Formula	Space group	Case	Theory	Remark	E_vac − E_F [eV]
ZrNi2Sn	P63/mmc	(10-10) surface, 3.7 Å film	hybrid DFT (HSE06)	doubtful	3.53
TiTaWRu (110) surface	P4mm, #99	slab thickness = 4.4 Å	r2SCAN+rVV10	-	4.63
PtPb2 (100) surface	I4/mcm, #140	slab thickness = 13.9 Å	rev-vdW-DF2	-	3.84
LaPt2ZnSi (100) surface	P4/nmm, #129	slab thickness = 6.3 Å	r2SCAN+SOC	-	3.77